Calculated properties

With r2SCAN, we obtain for Sr2PtGe (space group P21/m) a shortest Pt–Ge distance of 2.51 Å, a shortest Sr–Pt distance of 3.05 Å and a shortest Sr–Ge distance of 3.10 Å.
With r2SCAN, we obtain for orthorhombic Y5MgZn6 (space group Immm, no. 71) a calculated band gap E_g of 0.00 eV.
Calculations on orthorhombic Pt2AuIn2 (space group Immm, no. 71) with r2SCAN yield a nearest-neighbour Pt–Pt distance of 2.72 Å, a shortest Pt–Au distance of 2.74 Å and a shortest Pt–In distance of 2.84 Å.
With r2SCAN shifted to the HSE06 gap, we obtain for TlPaVO5 (space group C2/c) a refractive index for 589 nm light polarised parallel to the c-axis of 2.20, a RI (589 nm, ⊥ bc plane) of 2.36 and a refractive index n_b at 589 nm of 2.40.